Computed values

HSE06 gives Co7Ge [Fm-3m] (remark: doubtful: it includes the strain energy of another functional's geometry) an enthalpy of formation of -0.18 eV per atom.
PBEsol gives Y4AuAl3 [Pmm2] an enthalpy of formation of -0.53 eV per atom.
PBEsol predicts that orthorhombic Mg5BeNiO8 [Immm, No. 71] has an enthalpy of formation of -2.30 eV per atom.
r2SCAN gives trigonal Co2AlGa2 [P-3m1, No. 164] an enthalpy of formation of -0.24 eV per atom.
HSE06 gives tetragonal La5RuSe4 [I4/m, No. 87] an enthalpy of formation of -1.81 eV per atom.
r2SCAN gives tetragonal HgBe6Te7 [I-4m2, No. 119] an enthalpy of formation of -0.40 eV per atom.
PBEsol+D3(BJ) predicts that monoclinic C6H6Se6 [P2_1/c, No. 14] (remark: doubtful: it includes the strain energy of another functional's geometry) has an enthalpy of formation of 0.25 eV per atom.
GAM predicts that Mo2GaC [R3m] has an enthalpy of formation of 0.00 eV per atom.
MS0 gives Zr3Sn2S3Se7 [P3m1] (remark: doubtful: it includes the strain energy of another functional's geometry) an enthalpy of formation of -1.07 eV per atom.
In the lab, NaCrO2 (R-3m) shows a formation enthalpy of -875.3 kJ/mol, or -2.268 eV/atom (298 K). SCAN+rVV10 predicts that monoclinic NaCrO2 [C2/m, No. 12] (remark: doubtful: it includes the strain energy of another functional's geometry) has an enthalpy of formation of -2.40 eV per atom.
r2SCAN+D3(BJ) gives trigonal ordered TiS1.25Te0.75 [P3m1, No. 156] an enthalpy of formation of -1.26 eV per atom.
MS2 gives orthorhombic GaNbO4 [Pnc2, No. 30] an enthalpy of formation of -2.36 eV per atom.
r2SCAN gives monoclinic Ba4PtLi [C2/m, No. 12] an enthalpy of formation of -0.29 eV per atom.
WC predicts that tetragonal Rh3Ni3Cu2Al8 [P4/mmm, No. 123] (remark: doubtful: it includes the strain energy of another functional's geometry) has an enthalpy of formation of -0.69 eV per atom.
PBEsol gives rhombohedral AlB6As7 [R3, No. 146] an enthalpy of formation of 0.01 eV per atom.
r2SCAN+D3(BJ) predicts that rhombohedral ordered In2S0.5Se1.5Te [R3m, No. 160] has an enthalpy of formation of -0.55 eV per atom.
rev-vdW-DF2 predicts that TiNbSe2Te2 [C2/m] has an enthalpy of formation of -0.72 eV per atom.
OFR2 gives tetragonal ZrAgPb [I4/mmm, No. 139] (remark: doubtful: it includes the strain energy of another functional's geometry) an enthalpy of formation of -0.13 eV per atom.
OFR2 predicts that rhombohedral Nb2IrCo [R-3m, No. 166] (remark: doubtful: it includes the strain energy of another functional's geometry) has an enthalpy of formation of -0.16 eV per atom.
r2SCAN gives GaAl6Sb4As3 [R3m] an enthalpy of formation of -0.37 eV per atom.
HSE06 gives rhombohedral KMoBr6 [R-3m, No. 166] (remark: doubtful: it relaxed to a cell whose proportions differ from the given one's by over 8%) an enthalpy of formation of -0.92 eV per atom.
LDA predicts that orthorhombic SeO2Cl2 [Fdd2, No. 43] (remark: doubtful: it includes the strain energy of another functional's geometry) has an enthalpy of formation of -0.45 eV per atom.
HSE06 predicts that monoclinic Rb2PbBr4 [C2/m, No. 12] has an enthalpy of formation of -1.56 eV per atom.
r2SCAN predicts that monoclinic Na2LiCa6N3S3 [C2/m, No. 12] has an enthalpy of formation of -1.30 eV per atom.